Simulation summary

According to DD-RSH-CAM, Ca on Al's site in alpha-Al2O3 [R-3c] (remark: a lower state may be missing; a charge may not be stable; this method missed its lab check on levels) has an emission width at 300 K (electron capture at charge 0) of 1.00 eV.

According to HSE, Ni at an interstitial site (Niᵢ) in trigonal LiNbO₃ (remark: a lower state may be missing; a charge may not be stable; this method missed its lab check on levels) has an emission width at 300 K (electron capture at charge +3) of 0.78 eV.

At the HSE level, B substituting for O (B_{O}) in bixbyite Sc₂O₃ (remark: an unsure finite-size correction; a charge may not be stable) shows an emission width at 300 K (hole capture at charge +4) of 0.67 eV.

According to DD-RSH-CAM, C on Hf's site in HfO2 [Pca21] (remark: a charge may not be stable) has an emission width at 300 K (electron capture at charge +1) of 0.77 eV.

According to DD-RSH-CAM, Mo substituting for Ga (Mo_{Ga}) in ordered Ga₀.₁₂₅Al₀.₈₇₅N [Cm] (chemically ordered alloy) has an emission width at 300 K (electron capture at charge +2) of 0.68 eV.

At the HSE level, Cd substituting for Si (Cd_{Si}) in 3C-SiC shows an emission width at 300 K (electron capture at charge 0) of 0.35 eV.

According to HSE, I substituting for As (I_{As}) in AlAs (aluminum arsenide) (remark: a charge may not be stable) has an emission width at 300 K (hole capture at charge +1) of 0.41 eV.

According to HSE, Ti on Ga's site in CuAu-ordered GaAlAs2 [P-4m2] (an ordered alloy) (remark: this method missed its lab check on levels) has an emission width at 300 K (electron capture at charge +1) of 0.22 eV.

According to DD-RSH-CAM, W substituting for Al (W_{Al}) in AlN (aluminum nitride) has an emission width at 300 K (electron capture at charge +2) of 0.69 eV.

According to HSE, Mo at an interstitial site (Moᵢ) in cubic diamond (C) (remark: a lower state may be missing; not converged with the cell's size; this method missed its lab check on levels) has an emission width at 300 K (electron capture at charge +1) of 0.51 eV.

At the DD-RSH-CAM level, Ru at an interstitial site (Ruᵢ) in polar orthorhombic ZrO₂ (remark: a lower state may be missing; this method missed its lab check on levels) shows an emission width at 300 K (electron capture at charge +3) of 0.65 eV.

According to HSE, W substituting for Ga (W_{Ga}) in β-Ga₂O₃ (Wyckoff position 4i, 6-fold coordinated by O, average bond length 2.00 Å) has an emission width at 300 K (electron capture at charge +3) of 0.73 eV.

According to DD-RSH-CAM, Ti at an interstitial site (Tiᵢ) in wurtzite CdS (remark: a lower state may be missing; this method missed its lab check on levels) has an emission width at 300 K (electron capture at charge +3) of 0.39 eV.